Q: What does r2SCAN+rVV10 give for the etch step (*O)SiF3 + FNO(g) → *ONO + SiF4(g) (FNO breaking the last Si-O back bond; once the site has reacted with 2 HF) on α-cristobalite SiO2 cut along the (101) plane and hydroxylated to 4.9 Q³ Si–OH groups per nm² (1.63 nm² cell) (remark: the saddle may be that of another motion)?
A: The ΔE_ZPE, adsorbed reactant to TS is 0.00 eV and the transition-state ZPVE relative to that of the separated reactants is 0.04 eV.

Q: What does rev-vdW-DF2//r2SCAN+rVV10 give for the reaction CH3* → CH3(g) (desorption of a radical) at a surface Al atom on otherwise clean AlSb(110) surface (a neighbouring Sb bears nothing, 1.61 nm² cell) (remark: not checked against measurements)?
A: The reaction energy for desorption is 1.83 eV.

Q: What does harmonic transition-state theory on rev-vdW-DF2 give for dissociation of adsorbed Al(N(CH3)2)2(EtCp) into Al(N(CH3)2)2* and EtCp* on Al/Ir-terminated IrAl(110) (remark: this method missed its lab check on barriers; an adsorbate's ring lies on the surface, and has nearly left its metal)?
A: The decadic logarithm of the forward rate coefficient in s⁻¹ at 200 °C is 6.7, the decadic logarithm of the forward rate coefficient in s⁻¹ at 300 °C is 8.0 and the decadic logarithm of the forward rate coefficient in s⁻¹ at 400 °C is 8.9.

Q: What does HSE06 give for a C atom (bonded to 1 H at 1.11 Å and 3 Si at 1.92 to 1.93 Å; bonded to the added H; 2.3 Å into the 4H-SiC from the interface) at interstitial H (charge +1; 3.3 Å into the 4H-SiC from the interface) in a stack of model of the nitrided SiO2–4H-SiC(11-20) interface (remark: one small model of the interface)?
A: The ground-state IAO charge of C is -1.07 e.